Computed values

r²SCAN+rVV10 run on a-La2Si2O7, reaction Si-O + H2S → Si-SH + H-O of one molecule with one Si-O bond, attack on Si bonded to 4 O, cleaving one typical 1.66 Å bond to O that bridges 2 Si at 118° (remark: a learned potential made the glass; other bonds change too) finished: ΔZPE of the pre-reaction complex (vs. free molecule + bare glass) = 0.14 eV, reaction-energy zero-point correction ΔZPE (free gas and pristine glass as reference) = 0.16 eV
r²SCAN+rVV10 run on borophosphosilicate glass with three B and two P to 14 Si (modelled as Si28B6P4O75), reaction P-O + H2S → P-SH + H-O of one molecule with one P-O bond, at one 1.59 Å bond picked as typical, with the attacked P bonded to 4 O, and the leaving O to 1 P and 1 Si at an angle of 129° to the bond (remark: the glass is a bond-switching model) finished: ΔZPE of the pre-reaction complex (vs. free molecule + bare glass) = 0.09 eV, reaction-energy zero-point correction ΔZPE (free gas and pristine glass as reference) = 0.14 eV